First-principles data

Task: estimate the rev-vdW-DF2 result for bond cleavage in Ta(NH2)Br* yielding Ta(NH2)* + Br* on ε-TaN(10-11) terminated by N atoms.
Answer: Ta-Br distance in the transition state (breaking bond) 3.09 Å, magnitude of the transition state's imaginary frequency (rigid slab) 30 cm-1, net Bader charge on the adsorbate in the transition state 0.34 e and zero-point correction to the forward barrier -0.06 eV

Task: estimate the rev-vdW-DF2 result for CO adsorbed on Si-terminated tetragonal MoSi2(112).
Answer: zero-point energy change on adsorption 0.07 eV, net Bader charge on the adsorbate -0.41 e, work function change on adsorption (one adsorbate per 1.24 nm²) 0.19 eV and highest harmonic wavenumber of the adsorbate 1905 cm-1

Task: estimate the scalar-relativistic LDA result for an isolated pair of neutral Sc and Fe atoms (lowest electronic state found, relative to the separate atoms) (remark: not checked against measurements).
Answer: interaction energy (1.1 Å apart) 25.16 eV, interaction energy (1.2 Å apart) 11.33 eV, interaction energy (1.3 Å apart) 3.202 eV, interaction energy (1.4 Å apart) -1.237 eV, interaction energy (1.5 Å apart) -3.390 eV and interaction energy (1.6 Å apart) -4.189 eV

Q: What does r2SCAN ΔSCF on r2SCAN+rVV10 geometries give for a C atom (in C2H5; bonded to 3 H and C) of reacted ZnEt2 (split into C2H5Zn (on Ge) and C2H5 (on Ge)) on clean (100) surface of germanium with p(2×2) ordering of buckled dimers (coverage 0.78 per nm²) (remark: not checked against measurements; other products may be lower)?
A: The core-level C 1s binding-energy shift (relative to C bonded to 3 H and C in gaseous ZnEt2) is -0.90 eV, the initial-state part of the C 1s shift (relative to C bonded to 3 H and C in gaseous ZnEt2) is 0.88 eV and the final-state (screening) part of the C 1s shift (relative to C bonded to 3 H and C in gaseous ZnEt2) is -1.78 eV.

Task: estimate the RPBE//r2SCAN+rVV10 result for the etch step *Ga + *OH + HCl(g) → *Ga-Cl + H2O(g) (HCl turning OH into H2O, with its Cl going to Ga) on a-InGaZnO4, surface OH number density = 6.9 per nm² (1.16 nm² cell) (remark: not checked against measurements; no saddle was found; one patch of a glass that a learned potential made; the barrier from the intact adsorbed state is unknown; the surface is metastable, as it has a lower form).
Answer: overall barrier (largest rise from any state to a later one, desorption included) 0.01 eV

Task: estimate the r2SCAN-D4//ωB97X-D3(BJ) result for the gas-phase abstraction Ru(cymene)(chd) + H → Ru(cyclo[C(C(CH3)2)CHCHC(CH3)CHCH])(chd) + H2 (chd: 1,3-cyclohexadiene, cymene: p-cymene) (remark: the same calculation in ωB97M-V missed its lab check on activation energies).
Answer: activation enthalpy at 298 K (from separated reactants, doublet path) -14.6 kJ/mol

Task: estimate the RPBE//rev-vdW-DF2 result for NiI2 on Al/Ni-terminated NiAl(110) (remark: the same calculation in rev-vdW-DF2 missed its lab check).
Answer: adsorption energy (negative if bound) -2.28 eV and formation energy (against Ni(s), HI(g) and H2(g)) -1.88 eV

Task: estimate the r2SCAN-D4//ωB97X-D3(BJ) result for the dissociative (e,2e) reaction of gas-phase Rh(O)H2 leading to neutral RhH2 and the O⁺ ion (remark: not checked against measurements).
Answer: thermochemical threshold energy at 0 K 17.58 eV

Task: estimate the CCSD(T)//ωB97X-D3(BJ) result for the protonolysis reaction Al(CH3)2Cl(g) + HI(g) → Al(CH3)ClI(g) + CH4(g).
Answer: reaction enthalpy at 298 K -146.2 kJ/mol

Q: What does r2SCAN+rVV10 give for a metal–ferroelectric–metal stack (P4mm PbTiO3 (001) film, TiN (001) electrodes, short-circuited) (17 cation planes thick, ending in TiO2, rock-salt TiN strained to fit the film, abrupt single-domain model) (remark: the same calculation in HSE06 missed its lab check; the electrode is strained by up to 8.1%; sensitive to the k-mesh; carriers spilled into the film in r2SCAN+rVV10, so barriers and fields reflect a pinned band edge, not the interface)?
A: The electron barrier (interface that the polarization points away from) is -0.02 eV, the electron barrier (interface that the polarization points toward) is -0.41 eV, the hole barrier (interface that the polarization points away from) is 1.96 eV and the hole barrier (interface that the polarization points toward) is 2.35 eV.

Q: What does rev-vdW-DF2 give for the reaction COOH* → COH* + O* on Cu(111) (remark: this method missed its lab check; probably too high; only an estimate, as no saddle converged)?
A: The activation barrier from the adsorbed reactant is 2.15 eV.

Q: What does rev-vdW-DF2//r2SCAN+rVV10 give for the reaction O-H* + Hf(NMe2)4 → O-Hf(NMe2)3* + HNMe2 (Hf(NMe2)4 = tetrakis(dimethylamido)hafnium) at a full inhibitor layer of ethanol (bound by EtOH + OH* → C2H5O* + H2O; 5.4 per nm²), less one molecule per cell, on non-crystalline Al2O3 with 7.2 surface OH groups per square nanometer (1.11 nm² cell) (remark: not checked against measurements; from a constrained structure, not a true saddle; one patch of a glass that a learned potential made; the slab has a lower form)?
A: The transition-state energy (relative to the separated reactants) is 0.73 eV and the activation barrier (from the adsorbed state) is 1.50 eV.